| crystal | space group | case | functional | remark | result | experiment |
|---|---|---|---|---|---|---|
| 2H-molybdenum(IV) selenide | - | +3.6% biaxial strain in the (0001) plane | rev-vdW-DF2 | - | lattice parameter along the a axis 3.396 Å; cell length c 12.84 Å | unstrained MoSe2 (2H, P63/mmc): a = 3.288, c = 12.92 Å |
| BiSbTe3 | C2/m | sheet, 1 layer | HSE | - | conduction band minimum below the vacuum level 4.15 eV | - |
| orthorhombic platinum monogermanide | - | (010) face, 7.4 Å slab | GGA-PBE | doubtful: it includes the strain energy of another functional's geometry | surface energy 1.21 J m⁻² | - |
| 2H-TaS2 | P63/mmc | sheet, 2 layers | PBE+D3(BJ) | - | N(E) within ~0.2 eV of EF 0.738 states/eV per atom | - |
| Al₃Ru₂Ni | P3̄m1, no. 164 | - | GGA-PBE | - | formation energy from the elements -0.71 eV/atom | - |
| SrMg2Bi2 | P-3m1 | (11-20) surface, 4.8 Å film | HSE06@PBE | - | calculated E_gap 1.75 eV | - |
| SnSi2Ge3 | Imm2 | (010) surface, 12.1 Å film, hydrogen-capped | GGA-PBEsol | - | ionization energy 4.14 eV | - |
| Pb4TeS3 | Pm-3m | - | rev-vdW-DF2 | - | average volume per atom 30.1 Å³/atom | - |
| Zn₂MgO₃ | Cm, no. 8 | indium dopant on a zinc site (In(Zn)) (site 2 of 4), 1 out of 12 | GGA-PBE | - | lattice parameter along the a axis 12.04 Å; lattice parameter b 3.317 Å; cell length c 7.797 Å; average distance from the impurity site to the 4 nearest atoms 2.108 Å; per-atom volume change ΔV/V0 2.443 % | - |
| L12 Fe₃Ge | - | (111) face, 6.2 Å slab | revPBE | doubtful: it includes the strain energy of another functional's geometry | surface energy 1.32 J m⁻² | - |
| ordered CoSi₀.₅Ge₀.₅ | P2₁, no. 4 | - | GGA-PBE | - | mean Si–neighbor distance (13 nearest neighbors) 2.598 Å; mean Ge–neighbor distance (13 nearest neighbors) 2.614 Å | - |
| LiLaTiO4 | P4/nmm | (100) surface, 9.4 Å film | PBEsol+U | doubtful: it includes the strain energy of another functional's geometry | surface energy 1.08 J m⁻² | - |
| Fe₄Mn₃ | R3̄m, no. 166 | (0001) face, 11.2 Å slab | GGA-PBEsol | doubtful | surface energy 3.17 J m⁻² | - |
| chalcostibite copper antimony disulphide | - | (100) face, 15.0 Å slab | GGA-PBEsol | - | surface energy 0.48 J m⁻² | - |
| 3R-calcium disilicide | R3̄m, no. 166 | nickel dopant on a silicon site (Ni(Si)), -1.2% biaxial strain in the (0001) plane, 1/32 doping | PET-OMat-S (machine-learned potential) | - | ΔE_sub 1.11 eV | - |
| AuCuSn2 | Pnnm | (010) surface, 7.2 Å film | WC | - | N(E) within ~0.2 eV of EF 0.500 states/eV per atom | - |
| B20 RuGe | P213 | (001) surface, 7.2 Å film | LDA | - | surface energy 2.04 J m⁻² | - |
| GeSb2Se4 | R3m | sheet, 1 layer | r²SCAN | doubtful | ionization energy 4.94 eV | - |
| Y4CaCdSe8 | F-43m | - | GGA-PBEsol | - | direction-averaged hole mass mh (harmonic mean) 0.492 m₀; Hill shear modulus 12.73 GPa; Young's modulus (Voigt–Reuss–Hill average) 35.43 GPa; highest phonon frequency at q = 0 for the cell used in the calculation 231.1 cm⁻¹; enthalpy of mixing ΔH_mix from the Fd3̄m end members Y₂CaSe₄ and Y₂CdSe₄ 2.628 meV/atom | - |
| 3C-carborundum | F4̄3m, no. 216 | (110) face, H-capped slab of thickness 14.0 Å | HSE06@PBE | - | calculated E_gap 2.62 eV | bulk SiC (3C, F-43m): band gap 2.36 eV (approximate) |
| PtRhO₄ | Cmmm, no. 65 | - | GGA-PBE | - | average volume per atom 11.0 Å³/atom | - |
| molybdenum(IV) telluride | - | tungsten dopant on a molybdenum site (W(Mo)) in a sheet, 1 out of 12 | LDA | - | calculated largest energy gap near the Fermi level 1.201 eV; calculated energy separation between the highest filled and lowest empty states 1.201 eV | - |
| MnP₂GeSe₆ | - | 2D sheet | GGA-PBEsol | - | lattice parameter along the a axis 6.413 Å; distance between the outermost atomic planes 3.406 Å | - |
| NbHfS₄ | P3̄m1, no. 164 | tantalum dopant on a niobium site (Ta(Nb)), 1 out of 4 | PBE+D3(BJ) | - | ΔE_sub -0.09 eV | - |